Calculated properties

| formula | space group | system | functional | work function [eV] |
|---|---|---|---|---|
| CdI2-type FeBr2 | P-3m1 | sheet, 2 layers | RPBE | 5.00 |
| B2 RuAl | Pm-3m | (110) surface, 12.6 Å film | r²SCAN | 4.77 |